First-principles data

amorphous SiO₂ with a surface OH density of 4.1 nm⁻², band of the N-C stretch of CH2 bonded to C and N (mixed with the N-C stretch of CH3 bonded to N; one mode per cell) at the reacting site before the step O-H* + (O)2Hf(NEtMe)2* → (O)3Hf(NEtMe)* + HNEtMe (earlier: Hf(NEtMe)4 binds at O-H and loses NEtMe as HNEtMe, then the grafted group loses NEtMe as HNEtMe to another O-H), computational cell 1.5 nm² in area | DFT-PBEsol (remark: such values missed their lab check in r2SCAN+rVV10; one small patch, and a learned potential made the glass) | harmonic wavenumber: 1155 cm-1
hydroxylated (0001) surface of hexagonal La₂O₃ with 10.0 OH groups per square nanometer, band of the antisymmetric La-O stretch of OH bonded to three La (mixed with the bend of OH bonded to three La; one mode per cell) at the reacting site before the step O-H* + SiMe3(NMe2) → O-SiMe3* + HNMe2, computational cell 1.2 nm² in area | rev-vdW-DF2 (remark: such values missed their lab check in r2SCAN+rVV10; one of several forms of this termination; less sure, as it couples to atoms that were held) | harmonic wavenumber: 395 cm-1
monoclinic O₂Zr [P2₁/c], nearest-neighbor C_{O}–Al_{Zr} pair, charge +2, at a 3-fold site of O, C1 symmetry, local vibrational mode: the 2nd highest of 2, mainly a stretch of O-C | HSE06 at r2SCAN's lattice (remark: its lab check passed, but had no case like this) | harmonic wavenumber: 1071 cm-1
hydroxylated α-Al2O3(0001), with 15.3 bridging OH per nm², band of the symmetric Si-C stretch of CH3 bonded to Si (one mode per cell) at the reacting site before the step O-H* + O-SiMe2(NMe2)* → (O)2SiMe2* + HNMe2 (earlier: SiMe2(NMe2)2 binds at O-H and loses NMe2 as HNMe2), 1.4 nm² cell | rev-vdW-DF2 (remark: such values missed their lab check in r2SCAN+rVV10) | harmonic wavenumber: 663 cm-1
clean (110) surface of molybdenum, band of the umbrella of CH3 bonded to In and Mo (one mode per cell) at the reacting site after the step InMe3 → InMe2* + Me*, computational cell 1.1 nm² in area | r2SCAN+rVV10 (remark: such values missed their lab check in r2SCAN+rVV10; the product may have lower forms) | harmonic wavenumber: 1169 cm-1 | harmonic wavenumber with D in place of H: 882 cm-1
β-Si₃N₄(0001) (NH₂: 6.0 nm⁻², NH: 6.0 nm⁻²), band of the bend of CH bonded to two C (mixed with the C-C stretch of CH bonded to two C; the highest in wavenumber of 9 such; one mode per cell) at the reacting site after the step N-H* + SiPh(OMe)3 → N-SiPh(OMe)2* + MeOH, computational cell 1.5 nm² in area | r2SCAN+rVV10 (remark: such values missed their lab check in r2SCAN+rVV10; the product may have lower forms) | harmonic wavenumber: 1511 cm-1 | harmonic wavenumber with D in place of H: 1376 cm-1
gallium nitride (GaN), nearest-neighbor Fᵢ–B_{Ga} pair, charge -1, C3v symmetry, local vibrational mode: the 2nd highest of 7 | DFT-r2SCAN | harmonic wavenumber: 829 cm-1 | harmonic wavenumber (¹⁰B in place of ¹¹B at the defect's B): 833 cm-1 | harmonic wavenumber (¹⁵N in place of ¹⁴N at an N 2.16 Å from the defect's F): 823 cm-1
zinc-blende SZn [F4̄3m], nearest-neighbor Vac_{Zn}–Al_{Zn} pair, charge -1, Cs symmetry, local vibrational mode: the 4th highest of 5 found about its light atoms, mostly of atoms other than the defect's Al, in a phonon gap | DFT-r2SCAN (remark: its lab check passed, but had no case like this; the defect has a further local mode, which wasn't calculated) | harmonic wavenumber: 254 cm-1 | harmonic wavenumber (³⁴S in place of ³²S at an S 2.21 Å from the defect's Al): 252 cm-1
indium phosphide (InP), nearest-neighbor P_{In}–Mg_{In} pair, charge -1, C1 symmetry, local vibrational mode: the highest of 14 found about its light atoms | PBEsol at r2SCAN's lattice (remark: further local modes may be missing) | harmonic wavenumber (64-site cell, one k-point): 406 cm-1
amorphous InGaZnO4 with 6.9 OH per nm², band of the rock of CH3 bonded to C (mixed with the O-C stretch of CH2 bonded to C and O; C-C stretch of CH3 bonded to C; the 2nd highest in wavenumber of 3 such; 3 modes per cell) at the reacting site after the step O-H* + Si(OEt)4 → O-Si(OEt)3* + EtOH, 1.2 nm² cell | r2SCAN+rVV10 (remark: such values missed their lab check in r2SCAN+rVV10; one small patch, and a learned potential made the glass; the product may have lower forms) | harmonic wavenumber (intensity-weighted mean): 1119 cm-1 | harmonic wavenumber with D in place of H: 970 cm-1
HfO₂(001) (monoclinic, hydroxylated, 7.6 bridging OH/nm²), band of the bend of OH bonded to two Hf (the lower in wavenumber of 2 such; 3 modes per cell) at the reacting site before the step O-H* + O-MoO2Cl* → (O)2MoO2* + HCl (earlier: MoO2Cl2 binds at O-H and loses Cl as HCl), computational cell 1.1 nm² in area | r2SCAN+rVV10 (remark: such values missed their lab check in r2SCAN+rVV10) | harmonic wavenumber (intensity-weighted mean): 771 cm-1 | harmonic wavenumber with D in place of H: 582 cm-1
otherwise H-passivated Si(001)-(2×1) surface, band of the rock of GeH3 bonded to Ge (mixed with the rock of GeH3 bonded to Si; 2 modes per cell) at the reacting site after the step Ge2H6(g) → GeH3* + GeH3* (at the two atoms of one dimer (bare Si and bare Ge)), computational cell 2.4 nm² in area | r2SCAN+rVV10 (remark: the product may have lower forms) | harmonic wavenumber (intensity-weighted mean): 456 cm-1 | harmonic wavenumber with D in place of H: 334 cm-1
clean (0001) surface of ruthenium, band of the antisymmetric deformation of CH3 bonded to O (2 modes per cell) at the reacting site before the step OMe* → H2C=O* + H* (earlier: OMe is adsorbed alone), computational cell 1.0 nm² in area | rev-vdW-DF2 (remark: such values missed their lab check in r2SCAN+rVV10) | harmonic wavenumber (intensity-weighted mean): 1420 cm-1
Ge, nearest-neighbor Bi_{Ge}–Al_{Ge} pair, at the measured lattice, charge 0, C3v symmetry, local vibrational mode: the 2nd highest of 2, mainly a stretch of Bi-Al | RPBE | harmonic wavenumber (64-site cell, one k-point): 298 cm-1
aluminum arsenide (AlAs), nearest-neighbor Te_{As}–Si_{Al} pair, charge 0, C3v symmetry, local vibrational mode: the 2nd highest of 3, mostly of atoms other than the defect's Si, 2-fold degenerate, in a phonon gap | RPBE at r2SCAN's lattice (remark: its lab check passed, but had no case like this) | harmonic wavenumber (64-site cell, one k-point): 308 cm-1
4H-CSi [P6₃mc], nearest-neighbor B_{Si}–B_{Si} pair, 4H polytype, charge -1, C1 symmetry, local vibrational mode: the 2nd highest of 5, mostly of atoms other than the defect's B and B, in a phonon gap | HSE06 at r2SCAN's lattice (remark: its lab check passed, but had no case like this) | harmonic wavenumber: 721 cm-1